DFT results

Ni3Zn4 in P63/m, Au substituting for Zn (next to 9 Ni and 3 Zn), 1 in 16 by SG4 => density of states within about 0.4 eV of the Fermi level 0.615 states/eV per atom
IrPtSi in P4/nmm by HSE => density of states within about 0.4 eV of the Fermi level 0.310 states/eV per atom
TiMoN in P4/nmm, substitutional tungsten on the molybdenum site, substituted fraction x = 1/8 by LAK => density of states within about 0.4 eV of the Fermi level 0.525 states/eV per atom
Ti3MoC3 in Cmcm by r²SCAN => density of states within about 0.4 eV of the Fermi level 0.332 states/eV per atom
Mn2Fe4PdNi5 in P2/m, substitutional chromium on the manganese site, substituted fraction x = 1/4 by GGA-PBEsol (remark: doubtful) => density of states within about 0.4 eV of the Fermi level 0.983 states/eV per atom, spin polarisation near the Fermi level -11.15 %, net spin moment of the cell 32.19 μB, largest spin moment on one atom 2.983 μB
CaNiN in P4_2/mmc, substitutional phosphorus on the nitrogen site, substituted fraction x = 1/8 by r²SCAN => density of states within about 0.4 eV of the Fermi level 0.478 states/eV per atom
WAl12 in Im-3 by GGA-PBEsol => density of states within about 0.4 eV of the Fermi level 0.332 states/eV per atom
Ti2RhCo5 in I4/mmm, neutral Co-on-Ti antisite, 32-atom cell by N12 => density of states within about 0.4 eV of the Fermi level 1.372 states/eV per atom, spin polarisation near the Fermi level -24.34 %, net spin moment of the cell 17.29 μB, largest spin moment on one atom 1.633 μB
SrRh2SiGe in I4mm, substitutional lead on the germanium site, substituted fraction x = 1/5 by HSE => density of states within about 0.4 eV of the Fermi level 0.242 states/eV per atom
Sn2Si5C in Pm, neutral vacant carbon site, periodic cell with 32 atoms by HSE => density of states within about 0.4 eV of the Fermi level 0.148 states/eV per atom
YZnNiGe2 in I-4m2, La substituting for Y, 1 in 5 by r²SCAN => density of states within about 0.4 eV of the Fermi level 0.251 states/eV per atom
WMo2CrN4 in P3m1 by r2SCAN-L => density of states within about 0.4 eV of the Fermi level 0.510 states/eV per atom
Pt5Ni6 in P1, neutral Pt-on-Ni antisite (site 5 of 6), 33-atom cell by HSE => density of states within about 0.4 eV of the Fermi level 0.312 states/eV per atom, spin polarisation near the Fermi level -28.11 %, net spin moment of the cell 23.1 μB, largest spin moment on one atom 1.264 μB
Mg2RuGa3 in R-3m, neutral gallium-on-ruthenium antisite, periodic cell with 24 atoms by HISS => density of states within about 0.4 eV of the Fermi level 0.234 states/eV per atom
TiAg5 in P4/mmm by r²SCAN => density of states within about 0.4 eV of the Fermi level 0.625 states/eV per atom, shear modulus (Hill average) 30.09 GPa, Young's modulus (Hill average) 82.67 GPa, elastic constant C11 151.4 GPa, elastic constant C12 77.09 GPa, elastic constant C13 97.76 GPa
Y5C in R-3m, N substituting for C, 1 in 4 by GAM => density of states within about 0.4 eV of the Fermi level 1.241 states/eV per atom